DFT results

As1 Hf2 Ni1 P1 (space group P63/mmc), (10-10) surface plane, d_slab = 9.8 Å by DFT-PBEsol → mean density of states in a window of roughly ±0.2 eV centred on EF 0.431 states/eV per atom
NaFeP (space group P4/nmm) by HLE17 → mean density of states in a window of roughly ±0.2 eV centred on EF 0.336 states/eV per atom
Au3Sb2 (space group Pbam), (010) surface, 16.8 Å film by DFT-PBEsol (remark: doubtful) → mean density of states in a window of roughly ±0.2 eV centred on EF 0.389 states/eV per atom
Sc3 Zr1, (0001) surface slab, roughly 8 Å in thickness, outermost Sc sites occupied by Y by HSE12s → mean density of states in a window of roughly ±0.2 eV centred on EF 1.140 states/eV per atom
Pt3 Sr2 Zn6, (10-10) surface slab, approximately 13 Å thick, indexed in the ordered unit cell, with Au on the outermost Pt sites by DFT-PBEsol → mean density of states in a window of roughly ±0.2 eV centred on EF 0.428 states/eV per atom
ZrTiN (space group C2/m), (001) surface, 4.9 Å film by DFT-PBEsol → mean density of states in a window of roughly ±0.2 eV centred on EF 1.142 states/eV per atom
V8 W1 (space group I4/mmm), (101) surface plane, d_slab = 5.7 Å by DFT-PBEsol → mean density of states in a window of roughly ±0.2 eV centred on EF 1.480 states/eV per atom
Hf2 Ni2 Zn3 (space group C2/m), (100) surface plane, d_slab = 8.2 Å by optPBE-vdW → mean density of states in a window of roughly ±0.2 eV centred on EF 0.800 states/eV per atom
Ba2Au6AgZn (space group C2/m), (010) surface, 10.3 Å film by HSE12s → mean density of states in a window of roughly ±0.2 eV centred on EF 0.348 states/eV per atom
Al3 Cu1 Si2 Zr3 (space group P-62m), (10-10) surface plane, d_slab = 17.4 Å by TASK → mean density of states in a window of roughly ±0.2 eV centred on EF 0.410 states/eV per atom
tetragonal germanium phosphide by BEEF-vdW → mean density of states in a window of roughly ±0.2 eV centred on EF 0.208 states/eV per atom, mean Fermi speed 14.47 10⁵ m/s
Ag1 Pt1 (space group Pmmn), (010) surface plane, d_slab = 9.4 Å by hybrid DFT (HSE06) (remark: doubtful: the cells may differ in a second way, such as a distortion that only some of them made, so their differences needn't come from the stated change) → mean density of states in a window of roughly ±0.2 eV centred on EF 0.404 states/eV per atom